Calculated properties

We ran r²SCAN+rVV10 + transition-state theory with a kT/h prefactor on a Si dangling bond (backed by three O) near the interface of SiO2 on Si0.75Ge0.25(110) strained to Si (4.3 Å into the amorphous SiO2 from interface 2, total charge 0, reaction: Si-H + HF → Si-F + H2) (remark: one path at one site in one model; not checked against measurements) and found that its log10 k$_f$ (k$_f$ in s⁻¹, ZPE-corrected) at 125 °C is -5.0 and its log10 k$_f$ (k$_f$ in s⁻¹, ZPE-corrected) at 400 °C is 2.5.

When diffusion of the interstitial C along the coincidence interface of RuAl(110) with Ta-terminated WC-type TaN(0001) (coincidence-site match of 6:10 surface cells, θ = 24.7°, TaN strain 1.6%, -0.5%) is calculated with r2SCAN meta-GGA (remark: this method missed its lab check; an idealized interface), the migration activation energy E$_a$,m parallel to [001] is 1.87 eV, the migration activation energy E$_a$,m parallel to [1$\bar{1}$0] is 1.87 eV, the minimum migration barrier over directions, relative to the bulk value is 0.15 eV and the migration barrier in the easiest direction minus the bulk's, plus the segregation energy is -1.11 eV.

When acac dissociation from adsorbed Al(C$_2$H$_5$)(acac) on Al-terminated Ni$_2$Al$_3$(10$\bar{1}$1) (acac: acetylacetonate) is calculated with optB88-vdW//rev-vdW-DF2 (remark: the same calculation in rev-vdW-DF2 missed its lab check), the barrier height from the adsorbed reactant to the transition state is 1.30 eV.

We ran HSE06 on r²SCAN+rVV10 geometries on Be/Ti co-substituted wurtzite AlN with cation-site fractions of 12.5% Be and 12.5% Ti (stress-free, one Al$_{36}$Be$_6$Ti$_6$N$_{48}$ SQS, most favourable unconstrained ferroelectric reversal path identified in a cell of 48 f.u.) (remark: not checked against measurements) and found that its transition-state energy for polarization switching, relative to the initial polar state is 64.3 meV per formula unit.

We ran r²SCAN+rVV10 on polar orthorhombic (Pca21) HfO2 with Y on 12.5% of the cation sites and Mo on 6.25% of the cation sites (stress-free, one quasi-random Hf26Y4Mo2O64 cell, uniform polarization reversal through the tetragonal structure) and found that its anion switching displacement relative to the cations (mean) is 0.531 Å and its effective charge per anion over the polarization reversal path is -1.94 e.

When interstitially incorporated Mo in amorphous Ta$_3$N$_5$ (charge state +5, ground-state site in each structural model, averaged over models) is calculated with r2SCAN meta-GGA (remark: a learned potential made the glass), the net atomic charge of Mo from Bader analysis is 2.19 e and the net spin moment is 1 μB.

We ran DFT (PBEsol) on the band of the antisymmetric Si-C stretch of CH3 bonded to Si (mixed with the rock of CH3 bonded to Si; skeletal bend at Si bonded to two C, N and O; one mode per cell) at the reacting site after the step O-H* + SiMe3(NEt2) → O-SiMe2(NEt2)* + CH4 on α-cristobalite SiO2(101) with 4.9 single silanols per nm² (1.6 nm² cell) (remark: not checked against measurements; the product may have lower forms; rough, from few k-points) and found that its in-plane IR intensity per cell (x + y) is 120 km/mol.

We ran r²SCAN + Landauer transport on Mg at the Σ19 symmetric tilt GB in fcc Al with boundary plane (331) and tilt axis [1$\bar{1}$0] (taking the place of aluminum atoms, 5.75 solute atoms per square nanometre) (remark: this method missed its lab check on pure metals' clean boundaries; may not be converged) and found that its RA_doped − RA_clean is 0.123 fΩ m², its specific resistance is 0.496 fΩ m², its average reflection probability R is 40.5 % and its G/A (Landauer) is 0.8156 ×10¹⁵ S/m².